Calculated properties

Ba2ZrTaO6 in Fm-3m by WC → density of states within about 0.4 eV of the Fermi energy 0.197 states/eV per atom
Zr2Ru12Si7 in P-6, Hf_Zr defect (18-fold site), site fraction 1/4 by HSE06 → density of states within about 0.4 eV of the Fermi energy 0.534 states/eV per atom
Ti7VSi8 in Pmmm by r2SCAN → density of states within about 0.4 eV of the Fermi energy 0.569 states/eV per atom
Cu3In2 in P-3m1 by HSE06 → density of states within about 0.4 eV of the Fermi energy 0.188 states/eV per atom
Fe5Si3 in P63/mcm, Pd_Fe defect (15-fold site), site fraction 1/20 by optB86b-vdW → density of states within about 0.4 eV of the Fermi energy 0.874 states/eV per atom, electron spin polarization in an energy window around E_F -41.40 %, cell spin magnetic moment 28.82 Bohr magnetons, maximum spin magnetic moment on a single atom 1.846 Bohr magnetons
TaFeP in Pnma by MS1 → density of states within about 0.4 eV of the Fermi energy 0.354 states/eV per atom
Ca3Ga4Al2 in C2/m, neutral O_i defect, 27-atom supercell by HSE06 → density of states within about 0.4 eV of the Fermi energy 0.232 states/eV per atom
Mg3Pt2Sn2 in P63/mmc by PBEsol → density of states within about 0.4 eV of the Fermi energy 0.314 states/eV per atom
FeNbF6 in Fm-3m, neutral V_Nb defect, 32-atom supercell by PBEsol → density of states within about 0.4 eV of the Fermi energy 0.334 states/eV per atom, electron spin polarization in an energy window around E_F -52.92 %, cell spin magnetic moment 16.99 Bohr magnetons, maximum spin magnetic moment on a single atom 3.588 Bohr magnetons
Pd2AuAgSn4 in P2/m, neutral V_Sn defect (next to 2 Ag, 1 Au and 3 Pd), 32-atom supercell by r2SCAN → density of states within about 0.4 eV of the Fermi energy 0.395 states/eV per atom
Ag10In3SnSb2 in Pm, neutral V_Ag defect (site 1 of 10), 32-atom supercell by r2SCAN → density of states within about 0.4 eV of the Fermi energy 0.311 states/eV per atom
MgIrRhAl in F-43m, neutral Ir_Rh defect, 32-atom supercell by PBEsol → density of states within about 0.4 eV of the Fermi energy 0.328 states/eV per atom